First-principles data

Crystal & System & Method & Remark & ⁶⁷Zn quadrupolar coupling constant C_Q [MHz] \\
\hline
amorphous 1:1:4 indium-gallium-zinc oxide & Zn atom (bonded to 3 O; to 4 O without the defect; 2.56 Å from the defect) at an O vacancy holding one H (charge +1; as H on metal; the missing O was bonded to 1 Ga and 3 Zn; nearest metals Ga at 1.7 Å, Zn at 1.9 Å, Zn at 2.5 Å, Zn at 2.6 Å and Zn at 3.2 Å) & HSE06 on r²SCAN geometries & such values missed their lab check; a learned potential made the glass; includes a lasting rearrangement of the glass & 58.1 \\
a-InZnO (In:Zn = 1:5) & Zn atom (bonded to 4 O at 1.91 to 1.98 Å) (the higher in coupling of 2 such), quenched structure 2, no defects & LAK on r²SCAN geometries & such values missed their lab check; a learned potential made the glass & 26.5 \\